## Ba4AlP4 in #137
r2SCAN+rVV10 results
5p-projected electron count per Ba site in the occupied bands: 6.0
occupied Ba 5p band center relative to the Fermi level: -12.83 eV
3p-projected electron count per Al site in the occupied bands: 2.0
3p-projected electron count per P site in the occupied bands: 4.6
occupied P 3p band center relative to the Fermi level: -1.15 eV

## Ca3MgPd8 in #160
r²SCAN results
4d-projected electron count per Pd site in the occupied bands: 9.5
occupied Pd 4d band center relative to the Fermi level: -2.80 eV

## Ti3WMn2 in #123
r²SCAN results
3d-projected electron count per Ti site in the occupied bands: 2.9
occupied Ti 3d band center relative to the Fermi level: -1.58 eV
5d-projected electron count per W site in the occupied bands: 5.2
occupied W 5d band center relative to the Fermi level: -1.80 eV
3d-projected electron count per Mn site in the occupied bands: 5.7
occupied Mn 3d band center relative to the Fermi level: -2.41 eV

## AgSbOSe in #4
r²SCAN results
2p-projected electron count per O site in the occupied bands: 5.0
DOS-weighted average of E − E_VBM over occupied O 2p states: -4.60 eV
4p-projected electron count per Se site in the occupied bands: 4.7
DOS-weighted average of E − E_VBM over occupied Se 4p states: -2.49 eV

## Ag4Ga3Al in #12
r²SCAN results
4d-projected electron count per Ag site in the occupied bands: 9.8
occupied Ag 4d band center relative to the Fermi level: -5.44 eV
4s-projected electron count per Ga site in the occupied bands: 1.3
occupied Ga 4s band center relative to the Fermi level: -6.09 eV
4p-projected electron count per Ga site in the occupied bands: 2.3
occupied Ga 4p band center relative to the Fermi level: -3.93 eV

## Sc2NiSn6 in #65
r²SCAN results
3d-projected electron count per Sc site in the occupied bands: 2.0
occupied Sc 3d band center relative to the Fermi level: -1.68 eV
3d-projected electron count per Ni site in the occupied bands: 8.9
occupied Ni 3d band center relative to the Fermi level: -2.18 eV
5s-projected electron count per Sn site in the occupied bands: 1.4
occupied Sn 5s band center relative to the Fermi level: -7.46 eV

## LaAg4Ga in #216
r²SCAN results
5d-projected electron count per La site in the occupied bands: 2.2
DOS-weighted average of E − E_VBM over occupied La 5d states: -2.74 eV
4f-projected electron count per La site in the occupied bands: 0.2
DOS-weighted average of E − E_VBM over occupied La 4f states: -1.79 eV
4d-projected electron count per Ag site in the occupied bands: 9.8
DOS-weighted average of E − E_VBM over occupied Ag 4d states: -4.99 eV

## LaSc2NiIr2Sn3 in #38
r²SCAN results
5p-projected electron count per Sn site in the occupied bands: 2.9
occupied Sn 5p band center relative to the Fermi level: -3.22 eV

## Cu2AsTe4 in P-42m
r2SCAN+rVV10 results
5s-projected electron count per Te site in the occupied bands: 1.9
occupied Te 5s band center relative to the Fermi level: -11.28 eV
5p-projected electron count per Te site in the occupied bands: 4.3
occupied Te 5p band center relative to the Fermi level: -2.89 eV

## La2Ge3Si in #25
r²SCAN results
5d-projected electron count per La site in the occupied bands: 2.1
occupied La 5d band center relative to the Fermi level: -2.43 eV
4f-projected electron count per La site in the occupied bands: 0.2
occupied La 4f band center relative to the Fermi level: -1.41 eV
4s-projected electron count per Ge site in the occupied bands: 1.4
occupied Ge 4s band center relative to the Fermi level: -8.70 eV

## LaIrGa in P63/mmc
r²SCAN results
4s-projected electron count per Ga site in the occupied bands: 1.2
occupied Ga 4s band center relative to the Fermi level: -6.78 eV
4p-projected electron count per Ga site in the occupied bands: 2.0
occupied Ga 4p band center relative to the Fermi level: -2.76 eV

## Hg4CdTeSe4 in #119
r2SCAN+rVV10 results
5d-projected electron count per Hg site in the occupied bands: 10
occupied Hg 5d band center relative to the Fermi level: -6.78 eV
4d-projected electron count per Cd site in the occupied bands: 10
occupied Cd 4d band center relative to the Fermi level: -8.41 eV
5s-projected electron count per Te site in the occupied bands: 1.9
occupied Te 5s band center relative to the Fermi level: -11.17 eV

## AgIn8Ga2 in #71
r²SCAN results
4s-projected electron count per Ga site in the occupied bands: 1.3
occupied Ga 4s band center relative to the Fermi level: -5.28 eV
4p-projected electron count per Ga site in the occupied bands: 1.9
occupied Ga 4p band center relative to the Fermi level: -3.67 eV

## La4FeSn in #71
r²SCAN results
5d-projected electron count per La site in the occupied bands: 2.3
occupied La 5d band center relative to the Fermi level: -1.48 eV
4f-projected electron count per La site in the occupied bands: 0.2
occupied La 4f band center relative to the Fermi level: -1.11 eV
3d-projected electron count per Fe site in the occupied bands: 6.7
occupied Fe 3d band center relative to the Fermi level: -2.28 eV

## 1T-HfTe2 in P-3m1
r2SCAN+rVV10 results
5d-projected electron count per Hf site in the occupied bands: 2.8
5s-projected electron count per Te site in the occupied bands: 1.8
occupied Te 5s band center relative to the Fermi level: -11.30 eV
5p-projected electron count per Te site in the occupied bands: 4.4
occupied Te 5p band center relative to the Fermi level: -2.88 eV

## Ba2TbSbO6 in #225
r²SCAN results
5p-projected electron count per Sb site in the occupied bands: 1.1
DOS-weighted average of E − E_VBM over occupied Sb 5p states: -3.98 eV
2p-projected electron count per O site in the occupied bands: 5.1
DOS-weighted average of E − E_VBM over occupied O 2p states: -1.64 eV